Calculated properties

| crystal | space group | theory | result |
|---|---|---|---|
| CoZr2As | P21/m | DFT-r2SCAN | elastic stiffness constant C44 101 GPa; elastic stiffness constant C55 73.7 GPa; elastic stiffness constant C66 95.4 GPa; elastic stiffness constant C15 -13.6 GPa; elastic stiffness constant C25 3.2 GPa; elastic stiffness constant C35 -13.8 GPa |
| Al9Fe2Mg | P6/mmm | DFT-r2SCAN | V_zz at the Mg nucleus 0.11 ×10²¹ V/m²; Mg quadrupolar asymmetry parameter η_Q 0.02; Mg quadrupolar coupling magnitude 0.515 MHz; highest pure quadrupole resonance frequency of magnesium 0.155 MHz; V_zz at the Fe nucleus 4.19 ×10²¹ V/m²; Fe quadrupolar asymmetry parameter η_Q 0.06 |
| Nb6O | C2/m | DFT-r2SCAN | absorptive part of the interband relative permittivity at 3 eV 20; absorptive part of the interband relative permittivity at 5 eV 13 |
| AuSn2P | R-3m | DFT-r2SCAN | closest Sn–P contact distance 2.77 Å; closest Au–Sn contact distance 2.86 Å |
| C6H6IN | P32 | r2SCAN+rVV10 | elastic stiffness constant C15 1.4 GPa |
| Cu2AsSe4 | P-42m | DFT-r2SCAN | worst-axis ρ_0λ 20.6 ×10⁻¹⁶ Ω m² |
| CaGeSi | R-3m | DFT-r2SCAN | d_NN(Si–Si) 2.41 Å; d_NN(Ge–Ge) 2.52 Å; closest Ca–Si contact distance 3.02 Å |
| Sr3Fe2CmO8 | Amm2 | r2SCAN+U | average Bader volume per Sr atom 15.9 Å^3; average Bader volume per Fe atom 6.9 Å^3; mean atomic basin volume of curium from Bader analysis 17.5 Å^3; average Bader volume per O atom 13.2 Å^3 |
| Ni2RhPt8 | P-1 | DFT-r2SCAN | average volume per atom 14.5 Å3/atom |
| AcSr2NaS4 | P2/m | r2SCAN+rVV10 | ΔE_f -2.28 eV/atom |
| Ca2NiSn8 | P4/mmm | DFT-r2SCAN | absorptive part of the interband relative permittivity at 0.5 eV 183; absorptive part of the interband relative permittivity at 0.75 eV 109; absorptive part of the interband relative permittivity at 1 eV 83; absorptive part of the interband relative permittivity at 1.25 eV 58; absorptive part of the interband relative permittivity at 1.5 eV 39; absorptive part of the interband relative permittivity at 2 eV 22 |
| usovite-type V2CuCaBa2F14 | - | r2SCAN+U | elastic stiffness constant C11 90.1 GPa; elastic stiffness constant C12 45.1 GPa; elastic stiffness constant C13 28.1 GPa; elastic stiffness constant C22 100 GPa; elastic stiffness constant C23 36.3 GPa; elastic stiffness constant C33 106 GPa |
| NpNa2Cs3Cl9 | P-3m1 | r2SCAN+U | Np-projected spin moment magnitude from a calculation with spin-orbit coupling 2.73 Bohr magnetons; total spin magnetic moment with spin-orbit coupling 2.87 μB per formula unit |
| GaNiLa4 | C2/c | DFT-r2SCAN | ΔE_f -0.31 eV/atom |
| AlFePt2 | I4/mmm | r2SCAN + spin-orbit coupling | MAE/V -7.41 MJ/m³; E_MAE -2.6 meV per magnetic atom; magnetization due to electron spin 0.71 T |
| NiV2P3O12 | P-1 | r2SCAN+U | distance to the convex hull 20 meV atom⁻¹; crystal density 3.48 g/cc |
| SnPd2LaAs | P4/nmm | DFT-r2SCAN | average QTAIM charge of La 1.63 e; average QTAIM charge of Pd -0.68 e; average QTAIM charge of Sn 0.11 e; average QTAIM charge of As -0.40 e |
| CuNb4Se8 | C2/m | r2SCAN+rVV10 | Cu-3d N(E_F) per eV per Cu atom 0.37; Nb-4d N(E_F) per eV per Nb atom 0.96; Se-4p N(E_F) per eV per Se atom 0.19 |
| SrPd2F8 | C2/m | DFT-r2SCAN | ΔE_f -2.17 eV/atom |
| Ga6CuCa2 | P-3m1 | DFT-r2SCAN | ΔE_f -0.38 eV/atom |
| AlTlSi3O8 | P-1 | DFT-HSE06 | theoretical electronic band gap 5.98 eV |
| WTi2Sc | P4/mmm | DFT-r2SCAN | ΔE_f 0.09 eV/atom |
| OsEr3 | Pnma | DFT-r2SCAN | L* 77; colour parameter a* 0.00; CIELAB b* 1; CIELAB chroma C* 1 |
| Zr2Ti4C3S3 | C2/c | DFT-r2SCAN | centroid of the occupied S 3p PDOS (E_F = 0) -5.05 eV |
| AuLaSrTe3 | Cmcm | r2SCAN + spin-orbit coupling | magnitude of the valence-band spin splitting 0.00 meV; spin-splitting parameter α of the valence band 0.00 eV Å; CB spin splitting 0.00 meV; linear spin-splitting coefficient of the conduction band 0.00 eV Å |
| BaPdBi2 | Cmmm | r2SCAN+rVV10 | occupation n_5p per Ba atom 6.0; centroid of the occupied Ba 5p PDOS (E_F = 0) -14.28 eV; occupation n_4d per Pd atom 9.4; centroid of the occupied Pd 4d PDOS (E_F = 0) -3.40 eV; occupation n_6s per Bi atom 1.8; centroid of the occupied Bi 6s PDOS (E_F = 0) -11.25 eV |
| Bi2AgGeTe4 | P2/m | r2SCAN+rVV10 | hyperbolic spectral bandwidth Δ(ħω) 0.00 eV; mean imaginary part of the interband dielectric function from 800 to 2500 nm 28 |
| PZT 75/25 | I4mm | DFT-r2SCAN | V_zz at the Pb nucleus -9.80 ×10²¹ V/m²; Pb quadrupolar asymmetry parameter η_Q 0.55; V_zz at the Ti nucleus -0.30 ×10²¹ V/m²; Ti quadrupolar asymmetry parameter η_Q 0.00; Ti quadrupolar coupling magnitude 1.79 MHz; highest pure quadrupole resonance frequency of titanium 0.383 MHz |
| InAu4Sr2Si3 | P-4m2 | DFT-r2SCAN | occupation n_5d per Au atom 9.6; centroid of the occupied Au 5d PDOS (E_F = 0) -5.32 eV; occupation n_5s per In atom 1.3; centroid of the occupied In 5s PDOS (E_F = 0) -5.80 eV; occupation n_5p per In atom 2.4; centroid of the occupied In 5p PDOS (E_F = 0) -3.44 eV |
| Er4Sb3 | I-43d | r2SCAN+rVV10 | plasma frequency 2.38 eV; square root of the mean-square Fermi velocity 2.53 ×10⁵ m/s; ρ_0λ product 23.5 ×10⁻¹⁶ Ω m² |
| Al4Fe8Y | I4/mmm | DFT-r2SCAN | bare intraband plasma frequency ħω_p 3.49 eV; smallest principal Drude plasma energy ħω_p 3.14 eV; lowest-energy plasmon 16.60 eV; quasi-static Q_LSPR (−ε_1/ε_2) at 633 nm 0.51; solar absorptance α_s (opaque) 35 %; luminous transmittance T_lum for a 10 nm thin film 26 % |
| NpO6S | P21/c | r2SCAN+U | closest S–O contact distance 1.47 Å; closest Np–O contact distance 1.73 Å |